Calculated properties

Q: What does rev-vdW-DF2 give for orthorhombic ReNbTe4 (Pmmn) (remark: doubtful)?
A: The direction-averaged hole mass m_h (harmonic mean) is 2.695 m_e.

Task: estimate the hybrid DFT (HSE06) result for Fe3Pt2PdNi6 (Pmm2) (at 7.5 GPa).
Answer: theoretical band gap 0.00 eV

Task: estimate the PBEsol+DMFT result for trigonal CoRuSrO6 (P312).
Answer: largest paramagnetic-state d-shell local moment at long times 0.821 Bohr magnetons and max. instantaneous d moment 1.821 Bohr magnetons

Q: What does DFT (LDA) give for cubic InFeRuV (F-43m) (using the TaRuFeIn cell parameters)?
A: The DOS within ~0.2 eV of E_F is 0.372 states/eV per atom, the avg. Fermi velocity v_F is 2.011 10⁵ m/s and the max. atomic spin moment m_s is 0.000 Bohr magnetons.

Q: What does hybrid DFT (HSE06) give for triclinic TlLa2NaSe3S (P1)?
A: The theoretical band gap is 2.16 eV.

Q: What does hybrid DFT (HSE06) give for orthorhombic Ta3ZrSi2 (Fmm2)?
A: The theoretical band gap is 0.00 eV.

Q: What does DFT (r2SCAN) give for Co4Pd (R-3m) (spins ferromagnetic)?
A: The DOS within ~0.2 eV of E_F is 0.758 states/eV per atom, the spin polarization ratio near the Fermi energy is -63.90 % and the max. atomic spin moment m_s is 1.941 Bohr magnetons.

Q: What does DFT-PBEsol give for Mo (Im-3m)?
A: The B_0 is 278 GPa.
In the lab, it shows a bulk modulus of 261 GPa (bcc).

Q: What does DFT (r2SCAN) give for LiAg6Al (P4/mmm) (remark: doubtful)?
A: The DOS within ~0.2 eV of E_F is 0.225 states/eV per atom.

Task: estimate the DFT (r2SCAN) result for orthorhombic CoIrCaSi2 (F222) (I-4m2 atomic arrangement).
Answer: unit cell dimension a 5.633 Å, b-axis length 5.634 Å, c-axis lattice parameter 9.987 Å, density 7.280 g/cm³ and mean nearest-neighbour (NN) spacing 2.486 Å

Task: estimate the SG4 result for tetragonal PtRhScMg (P-42m).
Answer: DOS within ~0.4 eV of E_F 0.358 states/eV per atom

Task: estimate the MACE-MPA-0 (machine-learned potential) result for Co3Ge2 (R-3m).
Answer: E_form -0.17 eV/atom